Calculated properties

* monoclinic chromium triiodide: r2SCAN+U+rVV10 shifted to the HSE06 gap n(0) 2.52, optical permittivity ε_opt 6.34, n(589 nm) 3.35, long-wavelength birefringence 0.142, optical birefringence at 589 nm 0.477, threshold energy for direct absorption of 1 per micrometer 2.00 eV
* Fe1 La2 Li1 O6 [R-3, rhombohedral]: r2SCAN+U mean Li Bader volume 2.7 Å³, mean La Bader volume 17.1 Å³, mean Fe Bader volume 6.0 Å³, mean O Bader volume 11.7 Å³
* Hf3 P2 Ru3 Si1 [P-62m, hexagonal]: r2SCAN meta-GGA elastic stiffness constant C11 387 GPa, elastic stiffness constant C12 137 GPa, elastic stiffness constant C13 170 GPa, elastic stiffness constant C33 338 GPa, elastic stiffness constant C44 121 GPa
* Ir5 Mg1 Ta4 [P4/mmm, tetragonal]: r2SCAN meta-GGA bulk modulus 239 GPa
* Ga1 Nb1 Zr2 [P4/mmm, tetragonal]: r2SCAN meta-GGA reflectance at 450 nm 55 %, reflectance at 550 nm 50 %, reflectance at 633 nm 54 %, reflectance at 650 nm 54 %
* C22H12Br2N2O2 [Pc, monoclinic]: r2SCAN+rVV10 computed bandgap energy 1.55 eV
* Ga2 Rh2 Y1 [I4/mmm, tetragonal]: r2SCAN meta-GGA worst-axis resistivity scaling figure of merit ρ_0 × λ 15.4 ×10⁻¹⁶ Ω m²
* Br9 Cs3 In2 [P6_3/mmc, hexagonal]: r2SCAN+rVV10 basal-plane hole effective mass 2.1 m₀, m_h* along c 7.5 m₀
* Cu1 Mg1 Ni14 [Amm2, orthorhombic]: r2SCAN meta-GGA V_zz(Mg) 0.36 ×10²¹ V/m², Mg-site field-gradient asymmetry parameter 0.21, magnitude of the Mg quadrupole coupling constant 1.72 MHz, highest Mg NQR frequency 0.511 MHz, V_zz(Cu) 3.77 ×10²¹ V/m², Cu-site field-gradient asymmetry parameter 0.21
* Co1 Ru2 W1 [P4/mmm, tetragonal]: r2SCAN meta-GGA width of the photon-energy range with hyperbolic dispersion 0.00 eV, mean interband ε″ (800–2500 nm) 61
* YTaO2(TeO3)2 [Cmce]: r2SCAN meta-GGA electron DOS mass m_de 2.3 m₀, N_c at room temperature 8.6e+19 per cm³, gap to the next-higher conduction band 0.00 eV, hole effective mass 2.0 m₀, hole density-of-states effective mass 2.8 m₀, valence-band effective DOS at room temperature 1.2e+20 per cm³
* Ti2NbAlB8 [P6/mmm]: r2SCAN meta-GGA magnitude of the Nb quadrupole coupling constant 32.6 MHz, highest Nb NQR frequency 5.44 MHz, V_zz(Al) 0.78 ×10²¹ V/m², Al-site field-gradient asymmetry parameter 0.00, magnitude of the Al quadrupole coupling constant 2.75 MHz, highest Al NQR frequency 0.825 MHz